{"compound": "Ti5Ru6As", "space_group": "#71", "method": "r²SCAN", "mean Bader charge (Ti) [e]": 1.44, "mean Bader charge (Ru) [e]": -1.15, "mean Bader charge (As) [e]": -0.32}
{"compound": "Mg6Ga5N", "space_group": "#167", "method": "r²SCAN", "mean Bader charge (Mg) [e]": 1.58, "mean Bader charge (Ga) [e]": -1.39, "mean Bader charge (N) [e]": -2.56}
{"compound": "Zr4InN2", "space_group": "Cmcm", "method": "r²SCAN", "mean Bader charge (Zr) [e]": 1.38, "mean Bader charge (In) [e]": -1.59, "mean Bader charge (N) [e]": -1.96}
{"compound": "BaNdSn2S6", "space_group": "#26", "method": "r²SCAN", "mean Bader charge (Ba) [e]": 1.50, "mean Bader charge (Nd) [e]": 1.97, "mean Bader charge (Sn) [e]": 1.51, "mean Bader charge (S) [e]": -1.08}